1. Cu2Au2Se7 (P-1): r2SCAN+rVV10 electric field gradient Vzz at Cu 8.61 ×10²¹ V/m², Cu-site field-gradient asymmetry parameter 0.09, magnitude of the Cu quadrupole coupling constant 45.8 MHz, highest ν_NQR(Cu) 22.9 MHz
2. AlVO4 (C222_1): DFT (r2SCAN) average QTAIM atomic volume of Al 3.6 Å3, average QTAIM atomic volume of V 7.6 Å3, average QTAIM atomic volume of O 19.8 Å3
3. AcSiS3 (P2_1/c): hybrid DFT (HSE06) calculated electronic band gap 3.6 eV
4. NaCmTiO4 (P4/nmm): DFT (r2SCAN) calculated band gap with SOC 1.76 eV
5. CuRuO4 (I4_1/a): r2SCAN+U+rVV10 Cu 3d partial density of states at the Fermi level per eV per Cu atom 0.19, Ru 4d partial density of states at the Fermi level per eV per Ru atom 0.77, O 2p partial density of states at the Fermi level per eV per O atom 0.23
6. K2CdGeBr6 (R3): r2SCAN+rVV10 shifted to the HSE06 gap ordinary refractive index at 589 nm 2.21, index of refraction along c at a wavelength of 589 nm 2.19
7. La3IrBiO (P2_1/m): r2SCAN+rVV10 CIELAB lightness 73, colour parameter a* -5, CIELAB b* 3, CIELAB chroma 5
8. PaCo6Si4 (P-6m2): DFT (r2SCAN) resistivity–mean free path product along the worst axis 41.6 ×10⁻¹⁶ Ω m²
9. Nb2CrMn3 (R-3m): DFT (r2SCAN) absorption cross section per unit volume of a small sphere in water from 400 to 700 nm 9.8 μm²/μm³, absorption cross section per unit volume of a small sphere in water from 700 to 1350 nm 3.5 μm²/μm³
10. Y4NBr3Cl2 (C2/m): r2SCAN+rVV10 E_f -2.0 eV/atom
11. TiO(IO3)2 (Cmc21): r2SCAN+rVV10 shifted to the HSE06 gap refractive index na at 589 nm 2.10, refractive index for 589 nm light polarised parallel to the b-axis 2.19, index of refraction along c at a wavelength of 589 nm 2.33
12. ZrV3S6 (P6_322): DFT (r2SCAN) electron occupation of the 4d subshell per zirconium atom 2.7, electron occupation of the 3d subshell per vanadium atom 3.8, DOS-weighted average of E − EF over occupied V 3d states -2.60 eV, electron occupation of the 3p subshell per sulfur atom 4.6, DOS-weighted average of E − EF over occupied S 3p states -4.41 eV